First-principles data

At the OFR2 level, Cu replacing Ir (Cu$_{Ir}$) in V$_6$IrNi intermetallic (Pm$\bar{3}$, #200) (1 out of 4) (remark: doubtful: it includes the strain energy of another functional's geometry) shows a substitutional energy of 2.4 eV. According to r2SCAN+SOC, As substituting for Sn (site 2 of 2) in SnSi3 (P3m1) (1 in 8) has a substitutional energy of 0.1 eV. At the r2SCAN+SOC level, As replacing S (As$_{S}$) (next to 2 Sn and 1 Zr) in zirconium titanium tin sulfide (ZrTiSn$_2$S$_8$) (P2/m, #10) (1 out of 16) (remark: doubtful: it includes the strain energy of another functional's geometry) shows a substitutional energy of 2.2 eV. At the DFT (PBEsol) level, Cl substituting for O (site 2 of 3) in BaSrPtO3 (C2/m) (1 in 18) shows a substitutional energy of 1.7 eV. According to HSE06 hybrid DFT, In replacing Zn (In$_{Zn}$) (site 1 of 2) in SnZn$_2$GeN$_4$ (I$\bar{4}$, #82) (1 out of 8) (remark: doubtful: it includes the strain energy of another functional's geometry) has a substitutional energy of 1.8 eV. According to r2SCAN meta-GGA, V substituting for Ti (site 1 of 2) in HfTi5Nb2N8 (I4/mmm) (1 in 10) has a substitutional energy of 1.3 eV. At the MACE-MPA-0 (machine-learned potential) level, Au replacing Pd (Au$_{Pd}$) in V$_7$Pd intermetallic (I4/mmm, #139) (1 out of 4) shows a substitutional energy of 0.4 eV. According to r2SCAN meta-GGA, Bi substituting for Te (site 1 of 2) in Cd3Hg3S4Te2 (P3m1) (1 in 6) has a substitutional energy of 1.3 eV. According to r2SCAN+rVV10, Ir replacing Pt (Ir$_{Pt}$) in SrPt$_2$Cd$_4$ intermetallic (P4$_2$/mnm, #136) (1 out of 8) (remark: doubtful: it includes the strain energy of another functional's geometry) has a substitutional energy of 1.4 eV. At the MACE-MPA-0+D3(BJ) (machine-learned potential) level, P substituting for Se (site 2 of 2) in Hg4SSe3 (Pmn21) (1 in 12) shows a substitutional energy of 0.9 eV. At the HSE06 hybrid DFT level, I replacing Te (I$_{Te}$) (site 1 of 3) in silver tin telluride (Ag$_2$SnTe$_3$) (Fdd2, #43) (1 out of 12) (remark: doubtful: it includes the strain energy of another functional's geometry) shows a substitutional energy of 0.6 eV. At the SevenNet-0 (machine-learned potential) level, Au replacing Cu (Au$_{Cu}$) in CoNi$_2$Cu intermetallic (P4/mmm, #123) (1 out of 8) shows a substitutional energy of 0.0 eV. According to r2SCAN meta-GGA, Ru replacing Hf (Ru$_{Hf}$) in hafnium tungsten silicide (HfWSi) (Pnma, #62) (1 out of 8) has a substitutional energy of 2.3 eV. At the r2SCAN+D3(BJ) level, Ga replacing In (Ga$_{In}$) in AuInSn intermetallic (F$\bar{4}$3m, #216) (1 out of 8) shows a substitutional energy of 0.2 eV. At the r2SCAN+SOC level, Y replacing Ti (Y$_{Ti}$) (site 3 of 3) in barium titanium oxide (Ba$_2$Ti$_6$O$_{13}$) (C2/m, #12) (1 out of 12) (remark: doubtful: it includes the strain energy of another functional's geometry) shows a substitutional energy of -0.8 eV. According to optB88-vdW, Co replacing Rh (Co$_{Rh}$) in La$_2$Rh$_3$Ni intermetallic (R$\bar{3}$m, #166) (1 out of 12) (remark: doubtful: it includes the strain energy of another functional's geometry) has a substitutional energy of 1.1 eV. At the SevenNet-0 (machine-learned potential) level, As replacing Co (As$_{Co}$) in cobalt aluminum silicide (Co$_2$AlSi$_2$) (P$\bar{3}$m1, #164) (1 out of 12) shows a substitutional energy of 2.6 eV. According to HSE06 hybrid DFT, Cd replacing Al (Cd$_{Al}$) in AlIn$_3$AsSb$_3$ (P3m1, #156) (1 out of 4) has a substitutional energy of 0.4 eV. According to SCAN, Ca replacing Ir (Ca$_{Ir}$) in iridium germanide (IrGe$_4$) (P3$_1$21, #152) (1 out of 6) (remark: doubtful: it includes the strain energy of another functional's geometry) has a substitutional energy of 2.7 eV. According to DFT (PBEsol), Si at the Ga position (Si<sub>Ga</sub>) in orthorhombic Al<sub>2</sub>GaInP<sub>4</sub> (#25) (site fraction 1/4) has a substitutional energy of 1.3 eV. According to PET-OMat-S (machine-learned potential), S substituting for P in SrScP (P4/nmm) (1 in 8) has a substitutional energy of -0.6 eV. At the r2SCAN meta-GGA level, S substituting for P in Ga4Al2N5P (Cm) (1 in 6) shows a substitutional energy of -0.3 eV. At the HSE06 hybrid DFT level, arsenic on the selenium site (site 2 of 2) in Pb3SSeTe (P3m1) (1-in-6 replacement) (remark: doubtful: it includes the strain energy of another functional's geometry) shows a substitutional energy of 1.8 eV. At the DFT-LDA level, Re replacing Fe (Re$_{Fe}$) (site 1 of 2) in hexagonal FeBaO$_3$ (1 out of 6) (remark: doubtful: it includes the strain energy of another functional's geometry) shows a substitutional energy of -0.6 eV.